{"compound": "W2Re2S7Se", "space_group": "P3m1", "method": "rVV10", "density of states within about 0.4 eV of the Fermi energy [states/eV per atom]": 0.511, "Hill shear modulus [GPa]": 28.88, "VRH Young's modulus [GPa]": 72.29, "stiffness matrix element C11 [GPa]": 136.8, "stiffness matrix element C12 [GPa]": 27.70, "stiffness matrix element C13 [GPa]": 22.05}